Calculated properties

Q: What does rev-vdW-DF2 give for methyl alcohol adsorbed on an uncovered cobalt (0001) surface (associative (non-dissociative) adsorption at 1.19 nm⁻²)?
A: The shortest bond from adsorbate O to surface Co is 2.15 Å.